| formula | system | theory | remark | ⁷¹Ga QCC (C_Q) [MHz] |
|---|---|---|---|---|
| amorphous form of InGaZnO4 | Ga atom (bonded to 5 O at 1.85 to 2.19 Å), quenched, defect-free, sample ID 1 | r2SCAN with semicore states | such values missed their lab check; a learned potential made the glass | -9.6 |